Calculated properties

Crystal & Symmetry & Case & Theory & Remark & Result \\
\hline
Pb3GeO8 & P2, No. 3 & - & TM & - & formation energy -1.1 eV per atom \\
ordered NbMo3.5W2.5 & Pm, No. 6 & - & v2-sregTM & - & average DOS within approximately ±0.4 eV of the Fermi level 0.490 states/eV per atom \\
W2Mo2GeSi7 & P4mm, No. 99 & neutral tungsten-on-molybdenum antisite (next to 1 Ge and 9 Si), relative to the pure elements, supercell of 48 atoms & r2SCAN+SOC & doubtful: it includes the strain energy of another functional's geometry & formation energy 0.6 eV \\
LaBiO4 (lanthanum bismuth oxide) & - & thin film exposing the (001) face, roughly 10 angstroms thick, using the ordered phase's crystallographic axes, outermost oxygen atoms replaced by selenium & HSE06 & - & calculated Eg 0.9 eV \\
ordered Ta0.5Nb1.5O5 & P1, No. 1 & fluorine at the oxygen position (site 2 of 10), site fraction 1/20 & r²SCAN & - & ΔE_sub -0.7 eV \\
Pd5Al3 & Pbam & Sn substituting for Al (8-fold site), 1 in 12 & r²SCAN & - & a-axis lattice constant 5.410 Å; b-axis length 10.59 Å; unit-cell parameter c 4.065 Å; mean distance between the dopant and its 8 nearest neighbours 2.651 Å; lattice volume change on a per-atom basis 1.893 % \\
intermetallic MnRhCoZn & F-43m, No. 216 & (110) surface, 6.1 Å thick film & r²SCAN & - & average DOS within approximately ±0.2 eV of the Fermi level 0.625 states/eV per atom; spin polarisation of the electronic states near the Fermi level -23.16 %; largest on-site spin moment 4.032 Bohr magnetons \\
YAgAl & P31m & neutral Y vacancy, 54-atom cell, from the pure elements & r2SCAN+D3(BJ)-ATM & - & formation energy 3.1 eV \\
orthorhombic TiNiSi & - & neutral silicon vacancy defect, periodic cell with 24 atoms & r2SCAN+rVV10 & - & average DOS within approximately ±0.4 eV of the Fermi level 0.624 states/eV per atom \\
PtSbSe & P213, No. 198 & bismuth at the antimony position, site fraction 1/16 & r²SCAN & - & ΔE_sub 0.2 eV \\
YHBrI & P63mc, No. 186 & ultrathin sheet, 2L & optB88-vdW & - & calculated lowest direct bandgap 3.284 eV \\
HfPt3Se6Te2 & P3m1, No. 156 & - & HSE06+D3(BJ) & - & average DOS within approximately ±0.4 eV of the Fermi level 0.178 states/eV per atom \\